First-principles data

Compound & Symmetry & System & Theory & Remark & Result \\
\hline
B1 LuN & - & valence-band holes & r²SCAN+SOC & The undoped crystal's own electrons and holes change the coefficient by 10 μV/K or more up to 10¹⁹ per cm³ at 300 K, up to 10²⁰ at 600 K and up to 10²⁰ at 900 K, and the second set's often at heavier doping and lower temperature too. Those values, of which some even have their sign reversed, hang on the gap, and on giving electrons and holes the same relaxation time. r2SCAN usually makes a gap too narrow & thermoelectric power (TEP) at 300 K with doping of 1e+18 per cubic centimetre 82 μV/K; thermoelectric power (TEP) at 300 K with doping of 1e+19 per cubic centimetre 293 μV/K; thermoelectric power (TEP) at 300 K with doping of 1e+20 per cubic centimetre 129 μV/K; thermoelectric power (TEP) at 300 K with doping of 1e+21 per cubic centimetre 35 μV/K \\
epsilon-In$_2$S$_3$ & - & electrons in the conduction band & HSE06+SOC & - & thermoelectric power (TEP) at 300 K with doping of 1e+18 per cubic centimetre -215 μV/K; thermoelectric power (TEP) at 300 K with doping of 1e+19 per cubic centimetre -71 μV/K \\
monoclinic Ba$_5$SrTe$_6$ & No. 12 & valence-band holes & r²SCAN+SOC & - & thermoelectric power (TEP) at 300 K with doping of 1e+18 per cubic centimetre 482 μV/K; thermoelectric power (TEP) at 300 K with doping of 1e+19 per cubic centimetre 287 μV/K; thermoelectric power (TEP) at 300 K with doping of 1e+20 per cubic centimetre 117 μV/K; thermoelectric power (TEP) at 300 K with doping of 1e+21 per cubic centimetre 42 μV/K \\
F8 Na2 U1 & I4/mmm & hole carriers & HSE06+SOC & The holes are so heavy that they may hop rather than move in bands, which the calculation assumes & thermoelectric power (TEP) at 300 K with doping of 1e+18 per cubic centimetre 695 μV/K; thermoelectric power (TEP) at 300 K with doping of 1e+19 per cubic centimetre 497 μV/K; thermoelectric power (TEP) at 300 K with doping of 1e+20 per cubic centimetre 302 μV/K; thermoelectric power (TEP) at 300 K with doping of 1e+21 per cubic centimetre 133 μV/K \\